formula & space group & system & theory & remark & result \\
\hline
hP12-WB2 & P63/mmc & Au substituting for W, 1 in 16 & GGA-PBEsol & - & substitutional energy 3.91 eV \\
CaSc$_2$Pt$_3$ & P4/mmm, #123 & - & PET-MAD-S 1.6 (machine-learned potential) & without LO-TO splitting & ω$_{max}$(Γ) 262 cm-1 \\